1. vacant oxygen site near the boundary between the Al2O3 overlayer and indium-terminated InP(001), 5.8 Å into the amorphous Al2O3 from interface 2, the lower cation-terminated (001) face of InP against Al2O3, at a site bonded to 3 Al: hybrid DFT (HSE06) (remark: one site in one model) net spin moment of the cell at charge +1 1 μ_B, minimum aluminum–aluminum separation across the vacancy in the +1 charge state 3.11 Å, largest Hirshfeld atomic magnetic moment, on Al, in charge state +1 0.35 μ_B
2. interstitial chlorine in amorphous indium gallium zinc oxide (In:Ga:Zn = 1:3:2), mean over sites: HISS (remark: a learned potential made the glass; not checked against measurements; a lower hop is often missed; one hop doesn't show how mobile it is) minimum Ea for a single Cl hop (q = -1) 1.38 eV
3. gas-phase formation of SiI3N(CH3)2 and H2 from SiHI2N(CH3)2 and HI by protonolysis: transition-state theory with Eckart tunneling on PBE0-D3(BJ)//ωB97X-D3(BJ) (remark: the same calculation in ωB97M-V missed its lab check on rates) log10 rate constant (cm3 molecule-1 s-1, 100 °C, high-P limit) -31.9, log10 rate constant (cm3 molecule-1 s-1, 200 °C, high-P limit) -28.1, log10 rate constant (cm3 molecule-1 s-1, 300 °C, high-P limit) -25.6, log10 rate constant (cm3 molecule-1 s-1, 400 °C, high-P limit) -23.8
4. CoSi2 (space group Fm-3m), vacancy-mediated migration of rhodium, starting from Rh on Si's site and a vacancy of Si, whose lowest pair has Rh moved to Co's site: RPBE on r2SCAN geometries (remark: not checked against measurements; an upper bound; a lower path may be missing; activation energies built on it missed their lab check) activation energy for migration in three dimensions 1.92 eV, energy of the highest solute–vacancy exchange transition state above the lowest-energy solute–vacancy pair 1.55 eV